First-principles data

GGA-PBEsol gives a neutral argon interstitial (Arᵢ) in BaFeO₆Os (P312, #149) (27 atoms per supercell) (remark: doubtful) an electronic DOS in a window of about ±0.4 eV centered on the Fermi energy of 0.432 states/eV per atom, a spin polarisation near the Fermi level of -34.96 %, a cell spin magnetic moment of 4.209 μB and a highest spin moment of any atom of 3.536 μB. mTASK gives Ba₃MgSe₈Y₃ (R3̄m, #166) an electronic DOS in a window of about ±0.4 eV centered on the Fermi energy of 0.210 states/eV per atom. vdW-DF2 gives Ni₄Ti₃ (R3̄, #148) an electronic DOS in a window of about ±0.4 eV centered on the Fermi energy of 0.931 states/eV per atom. GGA-PBEsol predicts that Co₆Pd (R3̄m, #166) has an electronic DOS in a window of about ±0.4 eV centered on the Fermi energy of 1.076 states/eV per atom, a spin polarisation near the Fermi level of -62.25 % and a highest spin moment of any atom of 1.762 μB. AM05 predicts that AsCuGeZr (P4/nmm, #129) has an electronic DOS in a window of about ±0.4 eV centered on the Fermi energy of 0.223 states/eV per atom. WC predicts that Si substituting for In in Ir3InAl2 (P4/mmm) (1 in 4) (remark: doubtful) has an electronic DOS in a window of about ±0.4 eV centered on the Fermi energy of 0.243 states/eV per atom. r²SCAN predicts that niobium at the tin position (Nb_{Sn}) in L21 Co₂MnSn (1/8 substitution) has an electronic DOS in a window of about ±0.4 eV centered on the Fermi energy of 0.508 states/eV per atom, a spin polarisation near the Fermi level of 5.77 %, a cell spin magnetic moment of 41.74 μB and a highest spin moment of any atom of 3.603 μB. MGGAC predicts that a neutral bismuth vacancy (V_{Bi}) (site 2 of 2) in Bi₃La₆SbTe₂ (C2/m, #12) (36 atoms per supercell) has an electronic DOS in a window of about ±0.4 eV centered on the Fermi energy of 0.436 states/eV per atom. GGA-PBEsol gives neutral interstitial carbon (Cᵢ) in CNTiV (R3m, #160) (32 atoms per supercell) an electronic DOS in a window of about ±0.4 eV centered on the Fermi energy of 0.427 states/eV per atom. GGA-PBEsol predicts that Ba6Pt2Au (P-31m) has an electronic DOS in a window of about ±0.4 eV centered on the Fermi energy of 0.651 states/eV per atom. vdW-DF-cx predicts that In substituting for Sn (4-fold site) in LaAg2Sn2 (P4/nmm) (25% In) has an electronic DOS in a window of about ±0.4 eV centered on the Fermi energy of 0.399 states/eV per atom. BEEF-vdW predicts that a neutral nitrogen vacancy (V_{N}) (site 4 of 5) in AsGa₂In₄N₅ (P1, #1) (24 atoms per supercell) has an electronic DOS in a window of about ±0.4 eV centered on the Fermi energy of 0.176 states/eV per atom. rev-vdW-DF2 predicts that iridium at the tungsten position (Ir_{W}) in Al₁₂W (Im3̄, #204) (1/4 substitution) (remark: doubtful) has an electronic DOS in a window of about ±0.4 eV centered on the Fermi energy of 0.292 states/eV per atom. optB86b-vdW gives Hf₂RuSi₂ (C2/m, #12) an electronic DOS in a window of about ±0.4 eV centered on the Fermi energy of 0.491 states/eV per atom. MS-B86bl gives CrMo₂N₆Ta₂W (Cm, #8) an electronic DOS in a window of about ±0.4 eV centered on the Fermi energy of 0.388 states/eV per atom. optB86b-vdW predicts that NiRu₃ (P6̄m2, #187) has an electronic DOS in a window of about ±0.4 eV centered on the Fermi energy of 1.047 states/eV per atom. GGA-PBEsol gives indium at the cadmium position (In_{Cd}) (site 3 of 4) in Cd₇O₈Zn (P4/mmm, #123) (1/14 substitution) an electronic DOS in a window of about ±0.4 eV centered on the Fermi energy of 0.039 states/eV per atom. r2SCAN+SOC gives a neutral germanium vacancy (V_{Ge}) in GeNi₃PdSi₃ (Pm, #6) (32 atoms per supercell) an electronic DOS in a window of about ±0.4 eV centered on the Fermi energy of 0.289 states/eV per atom. HSE predicts that AlCu₄Sc (F4̄3m, #216) has an electronic DOS in a window of about ±0.4 eV centered on the Fermi energy of 0.209 states/eV per atom. optB88-vdW predicts that iron at the palladium position (Fe_{Pd}) in In₃Pd₂ (P3̄m1, #164) (1/12 substitution) (remark: doubtful) has an electronic DOS in a window of about ±0.4 eV centered on the Fermi energy of 0.388 states/eV per atom. GGA-PBEsol gives Cu₄La₂Si₃Zn (C222, #21) an electronic DOS in a window of about ±0.4 eV centered on the Fermi energy of 0.428 states/eV per atom. rVV10 gives yttrium at the tungsten position (Y_{W}) in D019 Ir₃W (16.7% Y substitution) an electronic DOS in a window of about ±0.4 eV centered on the Fermi energy of 0.522 states/eV per atom. r2SCAN-L predicts that tin at the indium position (Sn_{In}) (next to 4 In and 8 Ti) in In₃Ti₅ (Cmmm, #65) (1/12 substitution) has an electronic DOS in a window of about ±0.4 eV centered on the Fermi energy of 1.218 states/eV per atom. SCAN+rVV10 gives GeMnZr (Pnma, #62) an electronic DOS in a window of about ±0.4 eV centered on the Fermi energy of 0.572 states/eV per atom, a spin polarisation near the Fermi level of -37.69 % and a highest spin moment of any atom of 3.150 μB.